Computed values

formula & space group & functional & ΔH$_f$ [eV per atom] \\
\hline
monoclinic Pd$_2$P$_4$SO$_{11}$ & P2 & DFT (PBEsol) & -1.59 \\
monoclinic ordered Zn$_{0.5}$Cd$_{0.5}$Se$_{0.25}$S$_{0.5}$Te$_{0.25}$ & Cm & HSE06 hybrid DFT & -0.75 \\
trigonal CaAl$_2$SiSn & P3m1 & HSE06 hybrid DFT & -0.26 \\
rhombohedral BaCdO$_2$ & R$\bar{3}$m & DFT (PBEsol) & -1.76 \\